Computed values

Formula & Space group & System & Method & Remark & Result \\
\hline
aqueous conversion of [In(NH3)(H2O)5]³⁺ (octahedral, singlet) to [In(NH3)(H2O)6]³⁺ (pentagonal bipyramidal, singlet) & - & equation balanced using liquid H2O & ωB97M-V/SMD//B3LYP-D4 with no outer waters & not checked against measurements & standard Gibbs free energy change at 25 °C 17.7 kJ mol⁻¹ \\
calcium fluoride & No. 225 & (110) cleavage, cubic fluorite lattice, fracture between atomic layers initially separated by 1.92 Å, both terminating layers containing calcium and fluorine & PBEsol on rescaled r2SCAN geometries & not checked against measurements & ideal work of separation to form two surfaces relaxed with (1×1) periodicity 1.306 J m-2; rigid decohesion energy (sum over both surfaces, no relaxation) 1.567 J m-2; rigid-block cohesive strength estimated at the separation of maximum traction in r2SCAN 11.2 GPa \\
rearranged form of amorphous Si3N4 with F and NH & - & one impact of a neutral 25 eV Ar atom, incident along the normal, aimed at a point 0.1 Å from the middle of the widest gap between the top atoms, on a line that passes 0.24 Å from H 1.7 Å below the top and 0.37 Å from N 2.5 Å below the top, slab at 0 K, depths below the host's highest atom, negative above it & r2SCAN molecular dynamics & the total energy wasn't well conserved; one trajectory, not a mean; a learned potential made the glass & kinetic energy (KE) of the substrate atoms at a simulation time of 1.2 fs 0.00 eV; kinetic energy (KE) of the substrate atoms at a simulation time of 7.1 fs 0.00 eV; kinetic energy (KE) of the substrate atoms at a simulation time of 13 fs 0.06 eV; kinetic energy (KE) of the substrate atoms at a simulation time of 19.7 fs 2.29 eV; kinetic energy (KE) of the substrate atoms at a simulation time of 24.3 fs 5.97 eV; kinetic energy (KE) of the substrate atoms at a simulation time of 27.8 fs 10.01 eV \\
GaN in the flat-layer P6_3/mmc-type hexagonal structure (planarity imposed), with Ca on 8.33% and Ge on 8.33% of cation sites & - & zero pressure, one Ga$_{40}$Ca$_4$Ge$_4$N$_{48}$ SQS & HSE06 on r2SCAN+rVV10 geometries & not checked against measurements & ΔE vs. wurtzite (B4) 430.2 meV per formula unit \\
electron-capture-induced dissociation of vapor-phase In(NCO) into NCO and In⁻ & - & - & PBE0-D3(BJ)//ωB97X-D3(BJ) & not checked against measurements; an atom's spin-orbit lowering may be too small & thermodynamic energy threshold E$_{thr}$ at 0 K 3.75 eV \\
the gas-phase ion-pair formation e⁻ + CH3CF=CH2 → CH3CFCH⁺ + H⁻ + e⁻ & - & parent molecule: 2-fluoropropene & PBE0-D3(BJ)//ωB97X-D3(BJ) & not checked against measurements & thermodynamic energy threshold E$_{thr}$ at 0 K 13.19 eV \\
reaction N(CH$_3$)$_3$* + O* → CH$_3$N(CH$_2$)CH$_3$* + OH* on the Mo(110) surface & - & - & RPBE//rev-vdW-DF2 & - & activation barrier from reactants adsorbed at infinite separation 1.59 eV \\
amorphous mixed oxide of indium, gallium and zinc in the atomic proportions 1:1:4 & - & O atom (bonded to 1 Ga and 3 Zn; 3.42 Å from the defect) at an O vacancy holding one H (charge +1; as H on metal; the missing O was bonded to 1 Ga and 2 Zn; nearest metals Ga at 1.7 Å, Zn at 1.9 Å, Zn at 2.9 Å, Ga at 3.4 Å and Zn at 3.4 Å) & r2SCAN & such values missed their lab check; a learned potential made the glass & ¹⁷O quadrupole coupling C_Q (eQV_zz/h) 3.62 MHz; electric-field-gradient (EFG) asymmetry η 0.81 \\
hydroxyl-terminated α-Al$_2$O$_3$(0001) (15.3 μ-OH/nm²) & - & band of the bend of OH bonded to two Al and Hf (mixed with the symmetric Hf-O stretch of O bonded to two Al and Hf; the 2nd highest in wavenumber of 3 such; 2 modes per cell) at the reacting site after the step O-H* + O-HfCl3* → (O)2HfCl2* + HCl (earlier: HfCl4 binds at O-H and loses Cl as HCl), cell covering 1.4 square nanometres & PBEsol & such values missed their lab check in r2SCAN+rVV10; the product may have lower forms & harmonic band position averaged over modes with intensities as weights 848 cm-1 \\
H-terminated Si(110) except at the reaction site & - & reaction Si2H6(g) → SiH3* + SiH3* (dissociative adsorption) at two bonded surface atoms (bare Ge and bare Ge), cell cross-section 1.25 nm² parallel to the surface & transition-state theory on r2SCAN+rVV10 & this method missed its lab check on barriers & common logarithm of the rate constant in s⁻¹ for the adsorbed reactant to cross the barrier at 800 °C 8.2; common logarithm of the rate constant in s⁻¹ for the adsorbed reactant to cross the barrier at 1000 °C 8.8 \\
amorphous InGaZnO4 of low density (4.75 g/cm³) & - & O atom (bonded to 1 In, 1 Ga and 2 Zn; 3.30 Å from the defect) at an O vacancy (charge +2; the missing O was bonded to 1 In and 2 Ga; nearest metals In at 2.5 Å, Ga at 2.6 Å, Ga at 2.8 Å, Zn at 3.3 Å and Zn at 3.3 Å) & LAK on r2SCAN geometries & such values missed their lab check; a learned potential made the glass; the sign means little, as η is near 1 & ¹⁷O quadrupole coupling C_Q (eQV_zz/h) -2.28 MHz \\
gas-phase reaction MnCp(CO)2(N2) → MnCp(CO)(N2) + CO & - & - & ωB97M(2)//PBE0-D3(BJ) & this method missed its lab check; far from the other functionals & DH_298 (bond dissociation enthalpy) 277.4 kJ mol⁻¹ \\
Cu_3 on F-terminated Si(100)-(2×1), one F per dimer atom & - & lowest-energy configuration found, surface reaction allowed & rev-vdW-DF2 & the same calculation in r2SCAN+rVV10 missed its lab check; an atom lies within the surface; it reacts with the surface, and a lower structure may well be missing & E$_{form}$ per atom (vs. bulk metal) 1.17 eV; average binding energy per atom of the supported cluster, free-atom reference (positive = bound) 2.43 eV \\
Nd-substituted wurtzite GaN (25% cation-site substitution) & - & zero pressure, one Ga$_{36}$Nd$_{12}$N$_{48}$ SQS & r2SCAN+rVV10 & not checked against measurements & c-axis longitudinal acoustic velocity with piezoelectric stiffening 6.44 km s⁻¹ \\
gas-phase reaction Zn(OtBu)2 + NH3 → Zn(NH2)(OtBu) + tBuOH & - & - & ωB97M(2)//PBE0-D3(BJ) & not checked against measurements & reaction enthalpy change, ΔH$_{rxn}$ (298 K) 21.2 kJ mol⁻¹ \\
fluorinated wurtzite ZnO(0001), with 5.6 bridging F per nm², after replacing 0.9 O per nm² by 2 F each & - & reaction O(surface) + 2 HF(g) → 2 F(surface) + H2O(g), 1.08 nm² cell & HSE06//r2SCAN+rVV10 & not checked against measurements; a rebuilt layer, which a real surface needn't reach; the polar slab has an unscreened field & mean energy change of the reaction on going from zero to this coverage -1.70 eV \\
pristine TiN(100) & - & reaction GaCl3 → GaCl2* + Cl*, lateral cell area 1.16 nm², under 10 Pa of gas & transition-state theory on rev-vdW-DF2//r2SCAN+rVV10 & this method missed its lab check on sticking probabilities; a higher saddle may lie on the way; other bonds change too; the adsorbed molecule has a nearly broken bond; the product can fall back, so it assumes a further step that takes 1 s; the saddle may be that of another motion & log10 of the net turnover frequency in s⁻¹ at 150 °C, neglecting competing reactions -0.2; log10 of the net turnover frequency in s⁻¹ at 250 °C, neglecting competing reactions -0.2; log10 of the net turnover frequency in s⁻¹ at 350 °C, neglecting competing reactions -0.2; log10 of the net turnover frequency in s⁻¹ at 450 °C, neglecting competing reactions -0.2 \\
bulk InF3 & R-3c & etch reaction InF3(s) + 2 H(Me2amd)(g) → InF(Me2amd)2(g) + 2 HF(g) (Me2amd = N,N'-dimethylacetamidinate) & rev-vdW-DF2//r2SCAN+rVV10 & only r2SCAN+rVV10 has a lab check's verdict & energy change of the overall reaction per etched atom 2.20 eV \\
copper & No. 225 & Al_Cu-O_i pair, supercell size: 108 sites & RPBE on rescaled r2SCAN geometries & not checked against measurements & E$_b$ of the most stable configuration found (E$_b$ > 0 for attraction) 0.693 eV \\
amorphous In-Ga-Zn oxide (In:Ga:Zn = 10:1:1) & - & O atom (bonded to 4 In; 2.82 Å from the defect) at an O vacancy holding one H (charge +1; as H on metal; the missing O was bonded to 2 In and 1 Ga; nearest metals Ga at 2.0 Å, In at 2.4 Å, In at 2.7 Å, In at 3.1 Å and In at 3.3 Å) & r2SCAN & not checked against measurements; a learned potential made the glass; without the cell's charged background, about 0.2 eV higher per unit of positive charge; with the core hole its sign may differ & initial-state ΔBE(O 1s) vs. the O mean in the defect-free film 0.72 eV; initial-state chemical shift of the O 1s XPS binding energy from the same atom's defect-free value 0.28 eV \\
reaction CH$_2$ClI(g) + e⁻ → CH$_2$Cl⁻(g) + I(g) & - & - & B2GP-PLYP-D3(BJ)//ωB97X-D3(BJ) & not checked against measurements & thermodynamic energy threshold E$_{thr}$ at 0 K 1.48 eV \\
bare bixbyite In$_2$O$_3$(111) surface & - & reaction In(hfac)* + Hhfac(g) → In(hfac)2* + H* (on O) at a top In atom (originally bonded to 5 O), simulation cell with a 1.78 nm² cross-section parallel to the surface & r2SCAN+rVV10 & not checked against measurements; a state may be metastable & ΔE$_{uptake}$ of the ligand -1.63 eV \\
reaction Mo(HN(CH3)2)(N(CH3)2)2N* → Mo(N(CH3)2)2N* + HN(CH3)2* on Mo/N-terminated β-Mo2N(001) & - & - & rev-vdW-DF2 & this method missed its lab check; only an estimate, as no saddle converged & energy barrier for the surface reaction from the adsorbed initial state 1.38 eV \\
OH-terminated amorphous Ta$_2$O$_5$ (4.7 OH nm⁻²) & - & tetrakis(dimethylamido)hafnium adsorbed on a full inhibitor layer of butylphosphonic acid (bound by BuPO3H2 + OH* → PC4H10O3* + H2O; 4.7 per nm²), lateral cell area 1.27 nm², under 10 Pa of gas & transition-state theory on rev-vdW-DF2//r2SCAN+rVV10 & not checked against measurements; one patch of a glass that a learned potential made; the slab has a lower form; with estimated vibrations & log10 of the equilibrium fractional coverage by the intact molecule at 250 °C, ignoring reactions -10.0 \\
dissociation of adsorbed SiH$_2$I$_2$ into adsorbed SiHI$_2$ and H on the Co/Si-terminated CoSi(100) surface & - & - & optB88-vdW//rev-vdW-DF2 & not checked against measurements; an adsorbate has partly split & ΔE$_{rxn}$ (species adsorbed separately) -0.10 eV \\
TiO$_2$ (anatase, 16 f.u.) with Be on 1 of the Ti sites and 2 H in interstitial positions & - & lowest in energy of the arrangements tried, cell shape and volume relaxed, space group P1 & r2SCAN+rVV10 & not checked against measurements & O character of the VBM 0.96; Ti weight at the conduction band minimum (CBM) 0.97 \\
V_O near the interface of SiO$_2$ on Si$_{0.75}$Ge$_{0.25}$(001), Si$_{0.75}$Ge$_{0.25}$ lattice-matched in plane to Si & - & a-SiO$_2$ side, 2.7 Å from interface 1, site with 2 Si nearest neighbors & r2SCAN & one site in one model; one charge is only metastable; not converged with the cell's size; the same calculation in HSE06 missed its lab check & energy of the +2/+1 transition level relative to the valence-band edge of Si$_{0.75}$Ge$_{0.25}$ -0.90 eV; energy of the +2/0 transition level relative to the valence-band edge of Si$_{0.75}$Ge$_{0.25}$ -1.95 eV \\
low quartz (silica) & - & pair made of C at the Si position and F at the O position (CSi–FO), charge 0, spin 1/2, about C1 symmetry, nucleus: C with 3 O at 1.34 to 1.37 Å, part of the defect and with the most spin & HSE06 & - & isotropic HFCC for ¹³C 462 MHz; ¹³C anisotropic hyperfine parameter b (A∥ = a + 2b) 70.7 MHz; net unpaired spin inside the atomic Voronoi polyhedron 0.669 electrons; s contribution to the site's PAW-sphere spin magnetisation 0.071 electrons; p contribution to the site's PAW-sphere spin magnetisation 0.345 electrons \\
gaseous Si(SiMe3)(NMe2)3 & - & - & PBE0-D3(BJ) & - & dipole moment μ 0.33 D; HOMO level -5.71 eV; calculated HOMO-LUMO energy gap 5.42 eV; ZPVE 946.1 kJ mol⁻¹; S°_298 647 J/(mol K); harmonic wavenumber of the most intense infrared absorption 2968 cm-1 \\
gaseous Ni(vtms)(CO)2⁻ & - & doublet, anion of: dicarbonyl(vinyltrimethylsilane)nickel & ωB97X-D3(BJ) & - & Hirshfeld atomic charge of Ni -0.10 e; Hirshfeld charge on the vinyltrimethylsilane ligand -0.39 e; lowest Hirshfeld charge on any carbonyl ligand -0.26 e; most positive Hirshfeld charge on a single CO ligand -0.25 e; Hirshfeld spin population on the Ni atom 0.12; Hirshfeld spin population on the vinyltrimethylsilane ligand 0.24 \\
monoclinic HfO2 & P21/c & N on O's site, on the 4e site with 3 Hf + 1 O neighbours at a mean 2.19 Å & r2SCAN & the spin is unsure & m$_{loc}$(N), q = +2, PAW-sphere projection 0.46 μB; m$_{loc}$(N), q = 0, PAW-sphere projection 0.52 μB \\
H abstraction from adsorbed BHOC(CH$_3$)(CHC(CH$_3$)(O)), giving BOC(CH$_3$)(CHC(CH$_3$)(O))* + H*, on Rh(111) & - & - & non-spin-polarized r2SCAN+rVV10//rev-vdW-DF2 & the same calculation in rev-vdW-DF2 missed its lab check; these minima needn't be the lowest & activation barrier of the forward step, referenced to the local minimum just before the saddle point 0.014 eV; reverse barrier height measured from the first local minimum past the saddle point 0.006 eV \\